When the (10-10) surface of hexagonal Mg3Y3Ir2Au [P-62m] (t_film = 19.1 Å) is calculated with DFT-r2SCAN, the specific surface energy is 1.25 J/m2.